With SevenNet-l3i5 (machine-learned potential), we obtain for LaRu2B2 (Fddd) a lowest optical phonon at the zone centre (negative if imaginary) of 68.83 cm⁻¹. Calculations on ordered AlAs₀.₅Sb₀.₅ (P-4m2) with PBEsol yield a lowest optical phonon at the zone centre (negative if imaginary) of 73.66 cm⁻¹. With PBEsol, we obtain for RbAsS₂ (Cc) (ε_biax = -1% in the (010) plane) a lowest optical phonon at the zone centre (negative if imaginary) of 28.53 cm⁻¹, a mean electronic relative permittivity of 4.398 and a long-wavelength refractive index (mean over directions) of 2.097. With PBEsol, we obtain for ordered ZnS₀.₂₅Se₀.₇₅ (P3m1) (ε_biax = -1.5% in the (0001) plane) a lowest optical phonon at the zone centre (negative if imaginary) of 42.50 cm⁻¹, a mean electronic relative permittivity of 6.941 and a long-wavelength refractive index (mean over directions) of 2.635. With HSE06, we obtain for B2 FeSi (ε_biax = +2% in the (001) plane) a lowest optical phonon at the zone centre (negative if imaginary) of 298.3 cm⁻¹. With PBEsol, we obtain for intermetallic IrPt₅Ni₃ (P31m) a lowest optical phonon at the zone centre (negative if imaginary) of 68.70 cm⁻¹. With PBEsol, we obtain for HfW₂N₂ (hafnium tungsten nitride) (Immm) a lowest optical phonon at the zone centre (negative if imaginary) of 78.73 cm⁻¹, an electron-phonon coupling constant λ of 0.666 and an electrons' mean free path at 300 K of 4.671 nm. With PET-OMat-S (machine-learned potential), we obtain for intermetallic MoZn₈ (I4/mmm) a lowest optical phonon at the zone centre (negative if imaginary) of 77.73 cm⁻¹. With PBEsol, we obtain for LiCu₆Ge (lithium copper germanide) (P-6m2) a lowest optical phonon at the zone centre (negative if imaginary) of 101.7 cm⁻¹, a resistivity from phonons at 300 K (in the basal plane) of 10.34 μΩ cm, a resistivity from phonons at 300 K (along c) of 6.229 μΩ cm, an electron-phonon coupling constant λ of 0.292 and an electrons' mean free path at 300 K of 14.30 nm. Calculations on ZrMoN (zirconium molybdenum nitride) (Pmn2₁) with PET-OMAD-S (machine-learned potential) yield a lowest optical phonon at the zone centre (negative if imaginary) of 137.4 cm⁻¹. Calculations on Al₂Te₅ (aluminum telluride) (Cmc2₁) (ε_biax = -1% in the (001) plane) with PET-OMAD-S+D3(BJ) (machine-learned potential) yield a lowest optical phonon at the zone centre (negative if imaginary) of 26.73 cm⁻¹. With rVV10, we obtain for Ti₂PtS₂Se₄ (P3m1) a lowest optical phonon at the zone centre (negative if imaginary) of 25.50 cm⁻¹. With PBEsol, we obtain for intermetallic RhCu₂ (C2/m) a lowest optical phonon at the zone centre (negative if imaginary) of 112.4 cm⁻¹. Calculations on intermetallic HfSn₂ (I4/mcm) with PET-MAD-S 1.6 (machine-learned potential) yield a lowest optical phonon at the zone centre (negative if imaginary) of 46.39 cm⁻¹. With PET-OMAD-S (machine-learned potential), we obtain for intermetallic Ba₂CuZnSn₂ (P-6m2) a lowest optical phonon at the zone centre (negative if imaginary) of 51.71 cm⁻¹. With PBEsol, we obtain for intermetallic HfZnGa₂ (P4/mmm) a lowest optical phonon at the zone centre (negative if imaginary) of 117.5 cm⁻¹, a resistivity from phonons at 300 K (in the basal plane) of 8.783 μΩ cm, a resistivity from phonons at 300 K (along c) of 7.835 μΩ cm, an electron-phonon coupling constant λ of 0.282 and an electrons' mean free path at 300 K of 15.68 nm.